DFT results

B2 ErZn in Pm-3m by PBEsol → near-Fermi-level density of states (DOS, window half-width ≈ 0.2 eV) 2.836 states/eV per atom, average Fermi velocity 1.030 10⁵ m/s, spin polarization P close to the Fermi level -78.15 %, largest local spin magnetic moment μ_spin 2.456 μB
(110) monoclinic Mn3Fe4 surface in C2/m, thickness t = 3.8 Å by r2SCAN → near-Fermi-level density of states (DOS, window half-width ≈ 0.2 eV) 0.990 states/eV per atom, spin polarization P close to the Fermi level -54.43 %, largest local spin magnetic moment μ_spin 3.492 μB
CdSn4Se5, (001) film, parent-cubic {100} orientation, thickness of about 15 Å, with replacement of the outermost selenium by tellurium by r2SCAN → near-Fermi-level density of states (DOS, window half-width ≈ 0.2 eV) 0.271 states/eV per atom
Co3Al in Fm-3m, (110) surface, 4.0 Å film by HISS (remark: doubtful: the cells may be in different spin or electronic states, so their differences needn't come from the stated change) → near-Fermi-level density of states (DOS, window half-width ≈ 0.2 eV) 0.273 states/eV per atom, spin polarization P close to the Fermi level 13.01 %, largest local spin magnetic moment μ_spin 2.122 μB
(110) cubic TaMoNiAl surface in F-43m, thickness t = 4.3 Å by r2SCAN → near-Fermi-level density of states (DOS, window half-width ≈ 0.2 eV) 0.671 states/eV per atom
Ti2RuNi2Al5 in P4/mmm, (101) surface, 5.7 Å film by PBEsol → near-Fermi-level density of states (DOS, window half-width ≈ 0.2 eV) 0.770 states/eV per atom
TaWMo2, (010) film, about 9 Å thick (on the ordered crystal's own axes), with Ru for the outermost Mo by PBEsol → near-Fermi-level density of states (DOS, window half-width ≈ 0.2 eV) 0.952 states/eV per atom
monoclinic TaMoS2Se2 in P2/m, sheet, 3 layers thick by r2SCAN → near-Fermi-level density of states (DOS, window half-width ≈ 0.2 eV) 0.475 states/eV per atom
(110) tetragonal Hf2TaIr surface in P4/mmm, thickness t = 6.9 Å by SCAN+rVV10 (remark: doubtful) → near-Fermi-level density of states (DOS, window half-width ≈ 0.2 eV) 1.136 states/eV per atom
(110) cubic Rh2CoAl surface in Fm-3m, thickness t = 8.3 Å by PBEsol → near-Fermi-level density of states (DOS, window half-width ≈ 0.2 eV) 1.216 states/eV per atom, largest local spin magnetic moment μ_spin 2.084 μB
(110) monoclinic SrAg3Ga2 surface in C2/m, thickness t = 8.2 Å by PBEsol → near-Fermi-level density of states (DOS, window half-width ≈ 0.2 eV) 0.529 states/eV per atom
trigonal NbV5 in P-3m1 by AM05 → near-Fermi-level density of states (DOS, window half-width ≈ 0.2 eV) 1.610 states/eV per atom
VGaO2 in R-3m, (11-20) surface, 6.9 Å film by PBEsol → near-Fermi-level density of states (DOS, window half-width ≈ 0.2 eV) 0.571 states/eV per atom
(100) tetragonal AuCuIn surface in I4mm, thickness t = 8.5 Å by r2SCAN (remark: doubtful) → near-Fermi-level density of states (DOS, window half-width ≈ 0.2 eV) 0.367 states/eV per atom
tetragonal YMn2Ga4 in I4/mmm by PBEsol → near-Fermi-level density of states (DOS, window half-width ≈ 0.2 eV) 0.573 states/eV per atom, spin polarization P close to the Fermi level 0.45 %, Hill-averaged shear modulus GH 58.26 GPa, Hill Young's modulus EH 147.0 GPa, elastic stiffness constant C11 184.0 GPa, elastic stiffness constant C12 82.13 GPa
Rh3Pt7, (100) film, about 14 Å thick ({110} on the underlying cubic axes), with Pd for the outermost Pt by HSE06 → near-Fermi-level density of states (DOS, window half-width ≈ 0.2 eV) 1.103 states/eV per atom